Relaxed structures from a DFT study of F at the Σ3 (111)[1-10] symmetric tilt grain boundary in fcc Al

They can include metastable forms and reference structures, such as a clean host or a free molecule. Learned potentials proposed many of the starting structures, and made any amorphous part.

A slab (143 Al and 1 F atoms), relaxed in r2SCAN with the first 12 atoms held:
144
Lattice="8.4739 4.8924 0 -8.4739 4.8924 0 0 0 38.86" pbc="T T F"
Al -2.118 1.223 20.611
Al 0.707 1.223 20.611
Al -6.355 3.669 20.611
Al -3.53 3.669 20.611
Al -0.706 3.669 20.611
Al 2.119 3.669 20.611
Al 4.944 3.669 20.611
Al -4.943 6.115 20.611
Al -2.118 6.115 20.611
Al 0.707 6.115 20.611
Al 3.531 6.115 20.611
Al -0.706 8.561 20.611
Al 0.706 1.222 6.687
Al -3.532 3.668 6.689
Al -0.707 3.667 6.688
Al 2.118 3.668 6.689
Al 4.943 3.668 6.693
Al -4.944 6.114 6.692
Al -2.118 6.114 6.691
Al 0.706 6.114 6.688
Al 3.53 6.114 6.689
Al 6.355 6.114 6.688
Al -0.706 8.561 6.689
Al 2.117 8.56 6.687
Al -0.706 2.037 9.025
Al 2.117 2.037 9.026
Al -4.945 4.483 9.026
Al -2.119 4.482 9.025
Al 0.705 4.483 9.025
Al 3.529 4.484 9.026
Al 6.356 4.484 9.026
Al -3.532 6.929 9.027
Al -0.706 6.93 9.026
Al 2.117 6.93 9.025
Al 4.942 6.929 9.026
Al 0.705 9.376 9.025
Al -2.123 2.85 11.338
Al 0.702 2.85 11.339
Al 3.525 2.85 11.338
Al -6.361 5.297 11.338
Al -3.536 5.296 11.337
Al -0.711 5.296 11.337
Al 2.113 5.296 11.338
Al 4.938 5.296 11.338
Al 7.763 5.297 11.339
Al -2.123 7.743 11.338
Al 0.701 7.743 11.339
Al 3.525 7.743 11.338
Al 0.704 1.221 13.663
Al -3.534 3.667 13.661
Al -0.709 3.667 13.662
Al 2.116 3.666 13.662
Al 4.941 3.668 13.664
Al -4.947 6.113 13.663
Al -2.121 6.112 13.662
Al 0.703 6.113 13.662
Al 3.527 6.113 13.662
Al 6.353 6.112 13.663
Al -0.709 8.56 13.664
Al 2.116 8.561 13.663
Al -3.529 2.039 15.981
Al -0.704 2.038 15.98
Al 2.119 2.038 15.982
Al -7.766 4.484 15.981
Al -4.941 4.485 15.982
Al -2.117 4.485 15.982
Al 0.708 4.485 15.981
Al 3.532 4.485 15.983
Al 6.358 4.485 15.982
Al -3.529 6.93 15.981
Al -0.704 6.931 15.981
Al 2.121 6.93 15.98
Al -2.122 2.849 18.286
Al 3.526 2.85 18.286
Al 0.701 2.851 18.287
Al -6.361 5.295 18.285
Al -3.535 5.295 18.286
Al -0.71 5.297 18.287
Al 2.114 5.298 18.286
Al 4.94 5.297 18.285
Al 7.764 5.297 18.285
Al -2.121 7.743 18.284
Al 0.702 7.743 18.285
Al 3.527 7.742 18.288
Al -0.699 0.412 22.938
Al -4.938 2.856 22.938
Al -2.113 2.856 22.939
Al 0.712 2.857 22.938
Al 3.535 2.858 22.942
Al -6.35 5.304 22.942
Al -3.526 5.304 22.941
Al -0.701 5.303 22.939
Al 2.125 5.303 22.939
Al 4.949 5.301 22.942
Al -2.112 7.752 22.941
Al 0.712 7.752 22.939
Al -3.523 2.048 25.249
Al -0.702 2.043 25.244
Al -7.764 4.487 25.244
Al -2.109 4.489 25.25
Al 0.718 4.488 25.249
Al -3.525 6.937 25.247
Al -0.699 6.936 25.247
Al 2.126 6.935 25.244
Al 2.125 2.046 25.251
Al -4.936 4.49 25.254
Al 3.538 4.492 25.253
Al 6.359 4.49 25.253
Al -2.116 1.23 27.575
Al 0.71 1.228 27.564
Al -6.354 3.678 27.561
Al -3.522 3.688 27.582
Al -0.692 3.676 27.562
Al 2.137 3.665 27.583
Al 4.952 3.674 27.578
Al -4.938 6.122 27.561
Al -2.111 6.125 27.566
Al 0.719 6.122 27.567
Al 3.546 6.122 27.578
Al -0.707 8.56 27.58
Al -0.695 0.429 29.869
Al -4.945 2.876 29.872
Al -2.102 2.875 29.872
Al 0.713 2.863 29.872
Al 3.552 2.856 29.923
Al -6.344 5.308 29.863
Al -3.524 5.345 29.898
Al -0.705 5.308 29.864
Al 2.12 5.32 29.868
Al 4.952 5.293 29.916
Al -2.126 7.747 29.922
Al 0.712 7.758 29.873
Al -0.72 2.042 32.215
Al 2.085 2.038 32.176
Al -3.524 2.081 32.154
Al -7.74 4.494 32.22
Al -4.928 4.517 32.186
Al -2.121 4.518 32.187
Al 0.691 4.494 32.219
Al 3.472 4.476 32.223
Al 6.426 4.474 32.222
Al -0.662 6.933 32.179
Al 2.144 6.935 32.216
F 4.948 3.952 33.227

A slab (144 Al and 1 F atoms), relaxed in r2SCAN with the first 12 atoms held:
145
Lattice="8.4739 4.8924 0 -8.4739 4.8924 0 0 0 38.86" pbc="T T F"
Al -2.118 1.223 20.611
Al 0.707 1.223 20.611
Al -6.355 3.669 20.611
Al -3.53 3.669 20.611
Al -0.706 3.669 20.611
Al 2.119 3.669 20.611
Al 4.944 3.669 20.611
Al -4.943 6.115 20.611
Al -2.118 6.115 20.611
Al 0.707 6.115 20.611
Al 3.531 6.115 20.611
Al -0.706 8.561 20.611
F 2.123 3.673 4.528
Al 2.12 3.671 6.21
Al -2.118 1.223 6.701
Al 0.701 1.224 6.713
Al -6.352 3.675 6.701
Al -3.528 3.671 6.694
Al -0.708 3.664 6.713
Al 4.951 3.664 6.713
Al -4.932 6.117 6.712
Al -2.112 6.116 6.701
Al 0.713 6.125 6.713
Al 3.53 6.125 6.713
Al -0.704 8.563 6.694
Al -0.705 2.039 9.038
Al 2.121 2.068 9.002
Al -7.765 4.492 9.031
Al -4.94 4.492 9.032
Al -2.111 4.484 9.031
Al 0.733 4.472 9.002
Al 3.51 4.473 9
Al 6.354 4.484 9.032
Al -3.525 6.932 9.037
Al -0.698 6.93 9.032
Al 2.122 6.936 9.037
Al 4.942 6.93 9.032
Al -4.944 2.856 11.341
Al -2.12 2.852 11.34
Al 0.707 2.854 11.342
Al 3.53 2.854 11.341
Al -6.355 5.31 11.327
Al -3.529 5.299 11.34
Al -0.697 5.296 11.327
Al 2.119 5.299 11.341
Al 4.936 5.296 11.328
Al 7.766 5.299 11.34
Al -2.117 7.745 11.341
Al 0.706 7.748 11.34
Al -2.119 1.223 13.664
Al 0.709 1.223 13.659
Al -6.354 3.672 13.662
Al -3.529 3.67 13.663
Al -0.705 3.671 13.659
Al 2.12 3.67 13.665
Al 4.945 3.671 13.659
Al -4.942 6.116 13.66
Al -2.115 6.115 13.662
Al 0.707 6.116 13.66
Al 3.533 6.116 13.659
Al -0.704 8.562 13.663
Al -3.525 2.042 15.982
Al -0.7 2.042 15.979
Al 2.123 2.041 15.98
Al -7.763 4.487 15.982
Al -4.938 4.487 15.981
Al -2.113 4.487 15.982
Al 0.711 4.487 15.98
Al 3.538 4.488 15.98
Al 6.361 4.488 15.982
Al -3.526 6.934 15.979
Al -0.701 6.934 15.981
Al 2.124 6.933 15.979
Al -2.121 2.852 18.286
Al 0.704 2.852 18.287
Al 3.529 2.852 18.287
Al -6.358 5.298 18.287
Al -3.533 5.298 18.286
Al -0.709 5.299 18.287
Al 2.116 5.299 18.286
Al 4.941 5.299 18.288
Al 7.766 5.298 18.286
Al -2.12 7.745 18.286
Al 0.704 7.745 18.286
Al 3.529 7.745 18.286
Al -0.701 0.41 22.939
Al -4.938 2.856 22.94
Al -2.114 2.856 22.939
Al 0.711 2.856 22.938
Al 3.536 2.856 22.939
Al -6.351 5.302 22.94
Al -3.526 5.302 22.94
Al -0.701 5.302 22.94
Al 2.124 5.303 22.939
Al 4.948 5.302 22.939
Al -2.113 7.748 22.94
Al 0.711 7.749 22.94
Al -3.529 2.039 25.248
Al -0.704 2.039 25.247
Al 2.121 2.039 25.247
Al -7.766 4.485 25.248
Al -4.941 4.485 25.248
Al -2.116 4.485 25.248
Al 0.708 4.486 25.247
Al 3.534 4.486 25.248
Al 6.358 4.485 25.248
Al -3.529 6.932 25.248
Al -0.704 6.931 25.248
Al 2.121 6.931 25.248
Al -2.115 1.224 27.571
Al 0.709 1.224 27.572
Al -6.353 3.67 27.572
Al -3.528 3.67 27.571
Al -0.704 3.67 27.572
Al 2.121 3.67 27.572
Al 4.946 3.67 27.572
Al -4.94 6.116 27.572
Al -2.116 6.116 27.572
Al 0.709 6.117 27.572
Al 3.534 6.117 27.572
Al -0.703 8.563 27.571
Al -0.701 0.41 29.883
Al -4.938 2.856 29.883
Al -2.113 2.856 29.883
Al 0.711 2.856 29.882
Al 3.537 2.856 29.882
Al -6.35 5.302 29.883
Al -3.526 5.302 29.883
Al -0.701 5.303 29.883
Al 2.124 5.303 29.882
Al 4.949 5.303 29.882
Al -2.113 7.749 29.883
Al 0.711 7.749 29.883
Al -3.524 2.042 32.22
Al -0.7 2.041 32.218
Al 2.126 2.041 32.218
Al -7.761 4.488 32.22
Al -4.936 4.488 32.221
Al -2.112 4.488 32.22
Al 0.713 4.489 32.218
Al 3.538 4.488 32.217
Al 6.362 4.488 32.22
Al -3.524 6.934 32.219
Al -0.699 6.934 32.221
Al 2.125 6.935 32.219

A slab (144 Al and 1 F atoms), relaxed in r2SCAN with the first 12 atoms held:
145
Lattice="8.4739 4.8924 0 -8.4739 4.8924 0 0 0 38.86" pbc="T T F"
Al -2.118 1.223 20.611
Al 0.707 1.223 20.611
Al -6.355 3.669 20.611
Al -3.53 3.669 20.611
Al -0.706 3.669 20.611
Al 2.119 3.669 20.611
Al 4.944 3.669 20.611
Al -4.943 6.115 20.611
Al -2.118 6.115 20.611
Al 0.707 6.115 20.611
Al 3.531 6.115 20.611
Al -0.706 8.561 20.611
Al -2.116 1.224 6.692
Al 0.709 1.225 6.693
Al -6.352 3.671 6.691
Al -3.528 3.671 6.692
Al -0.703 3.671 6.691
Al 2.122 3.671 6.691
Al 4.947 3.671 6.69
Al -4.94 6.117 6.691
Al -2.116 6.117 6.69
Al 0.709 6.117 6.691
Al 3.534 6.117 6.691
Al -0.704 8.563 6.691
Al -3.528 2.039 9.028
Al -0.703 2.04 9.028
Al 2.122 2.041 9.028
Al -7.765 4.486 9.028
Al -4.94 4.486 9.027
Al -2.115 4.486 9.027
Al 0.709 4.486 9.027
Al 3.534 4.486 9.027
Al 6.358 4.486 9.028
Al -3.527 6.933 9.028
Al -0.703 6.933 9.028
Al 2.122 6.932 9.027
Al -2.119 2.852 11.339
Al 0.705 2.853 11.34
Al 3.53 2.853 11.34
Al -6.356 5.299 11.34
Al -3.532 5.3 11.339
Al -0.707 5.299 11.34
Al 2.117 5.298 11.339
Al 4.942 5.298 11.34
Al 7.766 5.299 11.34
Al -2.12 7.746 11.341
Al 0.705 7.746 11.339
Al 3.529 7.745 11.339
Al -2.118 1.222 13.664
Al 0.706 1.224 13.665
Al -6.355 3.669 13.664
Al -3.531 3.669 13.662
Al -0.706 3.669 13.664
Al 2.119 3.669 13.664
Al 4.944 3.669 13.664
Al -4.942 6.116 13.665
Al -2.118 6.116 13.664
Al 0.706 6.116 13.663
Al 3.531 6.115 13.663
Al -0.706 8.562 13.665
Al -3.527 2.04 15.981
Al -0.703 2.041 15.982
Al 2.123 2.041 15.982
Al -7.764 4.486 15.982
Al -4.939 4.487 15.983
Al -2.114 4.487 15.982
Al 0.71 4.487 15.982
Al 3.535 4.487 15.982
Al 6.359 4.487 15.983
Al -3.527 6.933 15.982
Al -0.702 6.933 15.981
Al 2.122 6.933 15.982
Al -2.123 2.852 18.287
Al 0.702 2.852 18.286
Al 3.528 2.852 18.287
Al -6.359 5.298 18.287
Al -3.534 5.299 18.287
Al -0.71 5.299 18.287
Al 2.115 5.298 18.287
Al 4.939 5.298 18.287
Al 7.763 5.298 18.286
Al -2.122 7.744 18.287
Al 0.702 7.744 18.286
Al 3.527 7.745 18.287
Al -0.701 0.41 22.94
Al -4.938 2.856 22.942
Al -2.112 2.854 22.939
Al 0.711 2.856 22.941
Al 3.537 2.856 22.939
Al -6.352 5.303 22.939
Al -3.525 5.303 22.94
Al -0.701 5.304 22.938
Al 2.125 5.303 22.939
Al 4.948 5.301 22.939
Al -2.114 7.747 22.94
Al 0.71 7.749 22.94
Al -3.526 2.035 25.246
Al 2.12 2.039 25.248
Al -7.766 4.486 25.249
Al -4.941 4.487 25.246
Al -2.112 4.487 25.245
Al 0.712 4.488 25.246
Al 3.534 4.484 25.246
Al 6.36 4.484 25.246
Al -3.53 6.928 25.249
Al -0.7 6.933 25.248
Al -0.7 2.038 25.252
Al 2.123 6.934 25.251
Al -3.532 3.673 27.547
Al 0.714 1.222 27.586
Al -6.354 3.681 27.579
Al -0.69 3.673 27.569
Al 2.123 3.672 27.575
Al 4.948 3.664 27.573
Al -4.949 6.116 27.578
Al -2.107 6.123 27.565
Al 0.714 6.12 27.576
Al 3.534 6.108 27.564
Al 6.363 6.105 27.567
Al -0.704 8.564 27.573
Al -2.124 2.862 29.823
Al -3.507 5.31 29.849
Al -0.676 0.401 29.899
Al 0.732 2.839 29.898
Al 3.546 2.857 29.884
Al -0.688 5.293 29.884
Al 2.131 5.286 29.896
Al 4.961 5.296 29.882
Al 0.715 7.739 29.887
Al 3.539 7.73 29.851
Al -2.097 7.751 29.894
Al -6.351 5.303 29.953
Al -0.85 2.127 32.101
Al -4.841 4.434 32.123
Al -2.108 4.528 32.195
Al 0.719 4.467 32.228
Al 3.541 4.478 32.238
Al 6.382 4.491 32.227
Al -3.527 6.934 32.222
Al -0.69 6.936 32.238
Al 2.124 6.938 32.222
Al 4.915 6.911 32.195
Al 2.164 2.051 32.298
Al 0.725 9.346 32.309
F 1.32 0.89 33.54
